Computed values

Within rev-vdW-DF2 on r²SCAN+rVV10 geometries, one Ne atom in densified vitreous SiO2 (at one cell's lowest site, centred 3.02 Å from the nearest atom of the undisturbed glass, closest contacts Ne to O 3.03 Å and Ne to O 3.05 Å) (remark: not checked against measurements; the glass is a bond-switching model) is found to have an E_sol (vs. free gas, < 0 if bound) of -0.12 eV. the surface reaction NO(ads) → N(ads) + O(ads) on Ir(211) was studied in harmonic transition-state theory on RPBE//rev-vdW-DF2 (remark: a much lower path may exist; no saddle was found on the path), where its log10(k1/s⁻¹), forward step, T = 200 °C equals -4.8, its log10(k1/s⁻¹), forward step, T = 300 °C equals -1.8, its log10(k1/s⁻¹), forward step, T = 400 °C equals 0.3 and its 300 °C reverse rate constant per site at unit coverages, log10(k/s⁻¹) equals -10.3. Within RPBE at r²SCAN's lattice, a complex of nitrogen on the oxygen site and hydrogen in an interstitial position in polar orthorhombic HfO2 (space group Pca2_1) (charge -2, at a 4-fold site of O, C1 symmetry, local vibrational mode: the 2nd highest of 3) is found to have a harmonic wavenumber of 1250 cm⁻¹. Within scalar-relativistic r²SCAN, an isolated pair of neutral Si and Re atoms (lowest electronic state found, the interaction energy over the bare nuclei's repulsion) (remark: not checked against measurements) is found to have a screening function of the repulsive pair potential at 0.6 Å of 0.0324, a screening function of the repulsive pair potential at 0.7 Å of 0.0223 and a screening function of the repulsive pair potential at 0.8 Å of 0.0157. the gas-phase reaction YCl2(NHtBu) → YCl2 + NHtBu was studied in a collision-limit estimate on ωB97M(2)//PBE0-D3(BJ) (remark: not checked against measurements), where its common logarithm of an upper bound on the high-pressure-limit rate constant in s⁻¹ at 200 °C equals -24.3, its common logarithm of an upper bound on the high-pressure-limit rate constant in s⁻¹ at 300 °C equals -16.6 and its common logarithm of an upper bound on the high-pressure-limit rate constant in s⁻¹ at 400 °C equals -11.2. Within PBE0-D3(BJ), the gas-phase reaction SiF4(NH3) → SiF4 + NH3 (remark: not checked against measurements) is found to have a BDE at 298 K of 36.9 kJ/mol and a reaction entropy ΔSr (298 K, 1 bar) of 137 J/(mol K). adsorbed BOC(CH3)(CHC(CH3)(O)) on Ru(0001) was studied in rev-vdW-DF2 (remark: some starts fell apart, so it may be short-lived), where its sum of net atomic Bader charges over the adsorbate equals -0.53 e, its Δφ on adsorption at 1.02 nm² per adsorbate equals -0.58 eV and its harmonic ν_max of the adsorbate equals 3039 cm⁻¹. the gas-phase ligand exchange AlH(CH3)2 + AlH(CH3)2 → AlH2(CH3) + Al(CH3)3 was studied in ωB97X-D3(BJ), where its r_Al–H (new bond in product 1) equals 1.59 Å, its BO_Mayer(Al–H) of the new bond in product 1 equals 0.95, its Hirshfeld charge of Al in the first product equals 0.52 e, its Al–C internuclear separation for the new bond in the second-listed product equals 1.96 Å, its MBO of the newly formed Al–C bond in product 2 equals 1.05 and its partial atomic charge of aluminum in the second product (Hirshfeld method) equals 0.59 e.